When Co1 Fe3 Y2 [R-3m] is calculated with r2SCAN, the density is 6.81 g/cc, the energy relative to the most stable decomposition products is 41 meV/atom, the crystal binding energy relative to isolated atoms is 4.54 eV/atom and the N(EF) is 0.29 per eV per atom.
When B1 Ni6 Si2 [P-62m] is calculated with r2SCAN, the density is 7.73 g/cc, the energy relative to the most stable decomposition products is -16 meV/atom, the crystal binding energy relative to isolated atoms is 5.29 eV/atom and the N(EF) is 0.41 per eV per atom.
When K1 O4 Ru1 Sr1 [Cmcm] is calculated with r2SCAN, the density is 5.01 g/cc and the crystal binding energy relative to isolated atoms is 4.81 eV/atom.
When Ag1 Cs1 F2 [R-3m] is calculated with r2SCAN, the density is 3.90 g/cc, the energy relative to the most stable decomposition products is 104 meV/atom and the crystal binding energy relative to isolated atoms is 3.27 eV/atom.